Formula, System, Functional, Remark, Result
the aqueous oxidation of the Si-C bond of SiF3-CH2SiH3 (a cluster model of SiC or SiCO) by peracetic acid, "3 further explicit waters, etchant at 1 mol/L, multistep oxidation", PBE0-D3(BJ)/SMD//B3LYP-D4, this method missed its lab check, "G(reactant complex) − G(separated reactants) at 25 °C 24.8 kJ mol⁻¹; Gibbs energy of the first transition state relative to the separated reactants (2 Si-O bonds form and H transfer, 25 °C) 82.9 kJ/mol; Gibbs energy of the addition intermediate at 25 °C measured from the isolated reactants 46.8 kJ mol⁻¹; Gibbs energy of the second transition state relative to the separated reactants (C-O forms, Si-C breaks and O-O breaks, 25 °C) 113.7 kJ/mol; G(product complex) − G(separated reactants) at 25 °C -278.8 kJ mol⁻¹"
F⁻-induced Si–C bond scission in Si(OH)3–CH3 (low-k SiCOH cluster model) in aqueous solution, "6 further explicit waters, etchant at 1 mol/L, associative path", PBE0-D3(BJ)/SMD//B3LYP-D4, this method missed its lab check, "G(reactant complex) − G(separated reactants) at 25 °C 2.7 kJ mol⁻¹; relative Gibbs energy of TS1 (Si-F formation, 25 °C, separated reactants taken as zero) 54.5 kJ mol⁻¹; Gibbs energy of the addition intermediate at 25 °C measured from the isolated reactants 47.4 kJ mol⁻¹; Gibbs energy of the Si–C cleavage/H-transfer transition state (TS2) at 25 °C measured from the reactants at infinite separation 149.6 kJ mol⁻¹; G(product complex) − G(separated reactants) at 25 °C -74.9 kJ mol⁻¹"
the aqueous cleavage of the Ge-Si bond of Ge(SiH3)2(OH)-SiH3 (a cluster model of SiGe) by F⁻ with NH4⁺, "3 further explicit waters, etchant at 1 mol/L, its parts already together, direct path with no adduct", r2SCAN-D4/SMD//B3LYP-D4, this method missed its lab check, "G(reactant complex) − G(separated reactants) at 25 °C 20.9 kJ mol⁻¹; intermediate free energy referenced to the free reactants (bond broken, entering group bonded to the centre, 25 °C) 132.5 kJ mol⁻¹; Gibbs free energy of the second transition state (H transfer) relative to the separated reactants at 25 °C 124.9 kJ mol⁻¹; G(product complex) − G(separated reactants) at 25 °C 28.1 kJ mol⁻¹"
the aqueous cleavage of the Si-H bond of Si(SiH3)3-H (a cluster model of silicon) by HF2⁻, "1 further explicit water, etchant at 1 mol/L, associative path", r2SCAN-D4/SMD//B3LYP-D4, "this method missed its lab check; with so few waters the separated reactants lie too high, so the etchant seems too reactive", "G(reactant complex) − G(separated reactants) at 25 °C 31.6 kJ mol⁻¹; relative Gibbs energy of TS1 (Si-F formation, 25 °C, separated reactants taken as zero) 68.9 kJ mol⁻¹; Gibbs energy of the addition intermediate at 25 °C measured from the isolated reactants 64.2 kJ mol⁻¹; G(product complex) − G(separated reactants) at 25 °C -29.6 kJ mol⁻¹"